DFT results

compound, system, theory, remark, result
polar orthorhombic ZrO2 (space group Pca2₁), "(111) film with εxx = εyy = 0% in the film plane, monodomain, index 1 for the long axis, index 3 for the polarization direction relative to fluorite", r2SCAN, not checked against measurements, "piezoelectric constant d33,f of a clamped film (along its normal) -2.54 pm/V"
gas-phase reaction Ti(NEt2)4 + H2S → Ti(NEt2)3(SH) + HNEt2, -, PBE0-D3(BJ), not checked against measurements; the barrier from the reactants' complex may be much higher, "activation enthalpy at 298 K (one step, from separated reactants) -9.5 kJ/mol; activation entropy at 298 K and 1 bar (one step, from separated reactants) -171 J/(mol K)"
amorphous In-Zn oxide (In:Zn = 1:1), "O atom (bonded to 2 In and 2 Zn at 1.93 to 2.30 Å), defect-free, quenched sample 1", HSE06 on r²SCAN geometries, "such values missed their lab check; a learned potential made the glass; the sign means little, as η is near 1", quadrupole coupling C_Q of ¹⁷O -1.24 MHz
gas-phase reaction PdCl → Pd + Cl, -, a collision-limit estimate on ωB97M(2)//PBE0-D3(BJ), not checked against measurements, log10 of an upper bound on the high-pressure rate constant in s⁻¹ (200 °C) -16.1; log10 of an upper bound on the high-pressure rate constant in s⁻¹ (300 °C) -10.9; log10 of an upper bound on the high-pressure rate constant in s⁻¹ (400 °C) -7.1
B impurity at the bcc-Mo Σ19(116)[1-10] STGB, 1 solute atom per 0.61 nm², RPBE, the same calculation in r2SCAN missed its lab check, segregation energy from an interstitial site in bulk Mo (negative if bound) (most stable site) -3.10 eV
a single Au adatom at a B step (with a triangular microfacet) of Au(111), -, RPBE, the same calculation in r2SCAN+rVV10 missed its lab check on barriers, "hopping barrier on the upper terrace 0.097 eV; hopping barrier along the step's foot 0.258 eV; barrier for descending the step by a hop, from its upper edge 0.214 eV; Ehrlich-Schwoebel barrier by a hop (descent saddle less terrace saddle) -0.074 eV; barrier for descending the step by exchange, from its upper edge 0.357 eV; Ehrlich-Schwoebel barrier by exchange (descent saddle less terrace saddle) 0.069 eV"
MoSi2, "[1-11] step on the (110) surface, C11b structure, unreconstructed, one layer high, from the vicinal (3 2 -1) surface with terraces 9.8 Å wide, lowest-energy edge termination in PBEsol at midway chemical potentials, whose least coordinated atom is Si with 5 neighbours, stoichiometric, for the Mo atom with 7 neighbours within 3.13 Å", PBEsol, -, outward displacement from the bulk site (normal to the vicinal surface) -0.11 Å; mean change in its bond lengths from the bulk -2.2 %; centre of its occupied d states (relative to the Fermi level) -2.29 eV
Rh on Ni's site in amorphous Ni60Nb40, mean over sites, RPBE on r²SCAN geometries, the same calculation in r2SCAN missed its lab check; a learned potential made the glass; only 2 sites gave a value; sites were chosen for an easy hop of the host's atom, activation energy of the vacancy hop relative to Ni's own (barrier difference less binding) -0.13 eV
the gas-phase dissociative electron attachment e⁻ + RhOI2 → RhI2⁻ + O, -, CCSD(T)//ωB97X-D3(BJ), not checked against measurements; some of this molecule's thresholds have a large triples correction, thermochemical threshold energy at 0 K 0.33 eV
pristine (100) surface of TiN, "full inhibitor layer of trimethoxy(propyl)silane (bound by Si(nPr)(OMe)3 → SiC5H13O2* + CH3O*), 1.78 nm² supercell, coverage of 1.7 molecules/nm²", optB88-vdW//r²SCAN+rVV10, r2SCAN+rVV10 missed its lab check on layers' densities and losses; its electronic state is in doubt, mean reaction energy per molecule -1.85 eV; reaction energy of putting back the most weakly held molecule -1.77 eV
pristine α-Al2O3(0001), "Cl atom (bonded to B) of intact adsorbed BCl3, adsorbed at a surface density of 0.73 × 10¹⁴ per cm²", r²SCAN+rVV10, "at best metastable, as a reacted form is lower; a bond of the surface opens", bond length Cl-B 1.92 Å; height above the adsorbate-free surface's top heavy atom 2.4 Å
"Si-doped InAs (F-43m, 5.6×10²⁰ cm⁻³, 3.12% of In sites substituted)", "periodically arranged neutral impurities, cell dimensions from r2SCAN+rVV10 for the undoped crystal, no spin-orbit interaction", LAK on r²SCAN geometries, the same calculation in HSE06 missed its lab check, computed change in the band gap (undoped host with as many electrons in jellium) -0.007 eV
protolytic equilibrium [SeO2(OH)2] ⇌ [SeO3(OH)]⁻ + H⁺ in aqueous medium, -, LC-ωPBE-D3(BJ)/SMD//B3LYP-D4 with no outer waters and a literature proton hydration energy, the same calculation in ωB97M-V/SMD missed its lab check; the method's mean absolute error on like measurements is 4.1 log units, pKa at 25 °C -4.9
amorphous SiO2 with an areal OH density of 4.1 groups/nm², "reaction O-SiCl3* + H2O → O-SiCl2(OH)* + HCl (co-reactant's ligand exchange; following O-H* + SiCl4 → O-SiCl3* + HCl; the grafted Si is bonded to one O of the surface), surface supercell of 1.45 nm²", transition-state theory on rev-vdW-DF2//r²SCAN+rVV10, r2SCAN+rVV10 missed its lab check on barriers; a higher saddle may lie on the way; one patch of a glass that a learned potential made, "log10 of the rate of crossing the barrier in s⁻¹ (from the gas at 1 Torr, per free site, 100 °C) -2.7; log10 of the rate of crossing the barrier in s⁻¹ (from the gas at 1 Torr, per free site, 200 °C) -2.0; log10 of the rate of crossing the barrier in s⁻¹ (from the gas at 1 Torr, per free site, 300 °C) -1.5; log10 of the rate of crossing the barrier in s⁻¹ (from the gas at 1 Torr, per free site, 400 °C) -1.2; log10 of the rate constant of crossing the barrier in s⁻¹ (from the adsorbed state, 100 °C) 0.9; log10 of the rate constant of crossing the barrier in s⁻¹ (from the adsorbed state, 200 °C) 2.9"
the reaction CH3C(CH2)N* → CH3C(CH)N* + H* on Ni(111), -, r²SCAN+rVV10//rev-vdW-DF2, the same calculation in rev-vdW-DF2 missed its lab check, activation barrier from the adsorbed reactant 0.46 eV
wurtzite-structure AlN with 16.7% of its cation sites occupied by Sc, "(0001) epitaxial film, biaxial strain of +3%, alloy modelled by one Al40Sc8N48 SQS, spatially uniform P reversal passing through hexagonal BN-like layers", r2SCAN, not checked against measurements, "switching barrier 143.9 meV per formula unit; energy of the reversed state relative to the start, with the dopants left in place 0.6 meV per formula unit"
gaseous InCl(OH)2⁺, "doublet, cation of: chlorodihydroxoindium", ωB97X-D3(BJ), -, lowest Hirshfeld spin population on one hydroxo ligand 0.00; highest Hirshfeld spin population on one hydroxo ligand 0.98
reaction of SiHF2-H with F⁻ in water that breaks the Si–H bond, "3 added explicit waters, c(etchant) = 1 mol/L, along the associative path", PBE0-D3(BJ)/SMD//B3LYP-D4, this method missed its lab check, "Gibbs energy of the reactant complex relative to the separated reactants (25 °C) 28.4 kJ/mol; Gibbs energy of the intermediate relative to the separated reactants (adduct, 25 °C) -13.9 kJ/mol; Gibbs energy of the second transition state relative to the separated reactants (Si-O forms, Si-H breaks and 3 H transfers, 25 °C) 70.5 kJ/mol; Gibbs energy of the product complex relative to the separated reactants (25 °C) -99.0 kJ/mol"
one adsorbed Rh atom at an A-type step (square microfacet) of Rh(111) with an alternating Rh–Sb step edge, -, r²SCAN+rVV10, "this method missed its lab check on metal adatoms; the adatom is metastable, as it's lower once it enters or rearranges the surface; the slab's magnetism may be an artefact; the added element's arrangement is assumed", "adsorption energy at the step's foot, from the free atom (negative if bound) -5.185 eV"
InGaZnO4 (amorphous), "O atom (bonded to 2 In and 1 Ga; to 2 In, 1 Ga and 1 Zn without the defect; 3.46 Å from the defect) at interstitial H (charge -1; as a hydroxyl; nearest metals Zn at 2.3 Å, Ga at 2.3 Å, In at 2.6 Å, Ga at 2.7 Å and Ga at 3.2 Å)", HSE06 on r²SCAN geometries, "such values missed their lab check; a learned potential made the glass; it may ionize in a larger cell; metals trap two of the electrons, and in HSE06 such forms are almost never as stable as charge +1; includes a lasting rearrangement of the glass", quadrupole coupling C_Q of ¹⁷O 4.75 MHz
one Au atom on free-standing monolayer 1H-WS2 with a vacancy of one W and all its six S neighbours, where it lands, r²SCAN+rVV10, -, Bader charge of Au -0.78 e; Hirshfeld moment of Au 0.04 μB; net spin moment 1 μB; shortest Au-W distance 2.96 Å
"near-interfacial V_O defect with one H atom added, a-Al2O3 on a-InGa3Zn2O8", "z = 1.2 Å into amorphous Al2O3, with z = 0 at interface 1", HISS, one site in one model; a nearby site is lower; a lower state of another sort isn't counted; includes a wider rearrangement of the stack; a lower structure may be missing; the passivant doesn't stay bonded at the defect; its depth differs with its charge; not checked against measurements, passivation reaction energy (negative if exothermic) exchanging atoms with H2 molecules (Fermi level at mid-gap of amorphous InGa3Zn2O8) -1.95 eV
"C2H2 adsorbed on Si(100)-(2×1), with one Cl on each dimer atom", "coverage 0.85 per nm², reacted: C2H2Cl (with Cl from the surface, on Si)", HSE06-D3//r²SCAN+rVV10, not checked against measurements; other products may be lower, reactive adsorption energy from the gas (negative if exothermic) -1.00 eV
HfF4(100) surface, "reaction Hf(NH3)2* + 4 F* → Hf vacancy + HfF4(NH3)2(g) at a top Hf atom (originally bonded to 6 F), cell area 1.52 nm²", RPBE//r²SCAN+rVV10, not checked against measurements, desorption energy of the etch product 0.81 eV